initially bare monoclinic HfO2(-111), after adding 10.7 HCl per nm², one impact of a neutral 25 eV Ar atom, incident along the normal, on a line that passes 1.65 Å from Cl 1.4 Å below the top and 0.67 Å from H 4.0 Å below the top, slab at 0 K, at the moment of the greatest force on the projectile by r2SCAN molecular dynamics (remark: the total energy wasn't well conserved; one trajectory, not a mean) => kinetic energy (KE) of the impinging particle 9.61 eV
low-quartz SiO2(0001) with 9.7 geminal silanol groups per square nanometre, one impact of a neutral 50 eV Ar atom, incident along the normal, aimed at a point 0.1 Å from the highest Si atom, on a line that passes 1.36 Å from O at the top and 1.42 Å from O 0.2 Å below the top, slab at 0 K, depths below the host's highest atom, negative above it by r2SCAN molecular dynamics (remark: the total energy wasn't well conserved; one trajectory, not a mean) => projectile kinetic energy E_k at time 36 fs 1.26 eV, projectile kinetic energy E_k at time 59.4 fs 1.59 eV, projectile kinetic energy E_k at time 82 fs 1.55 eV, projectile kinetic energy E_k at time 104.8 fs 1.56 eV, projectile kinetic energy E_k at time 127.7 fs 1.58 eV, projectile kinetic energy E_k at time 149.6 fs 1.59 eV